Calculated properties

Formula, Method, Energy given off on taking up O2 [eV per molecule], Mass that the first step takes up as O2 [%]
sulvanite-type copper tantalum telluride, r2SCAN+rVV10, 7.22, 4.5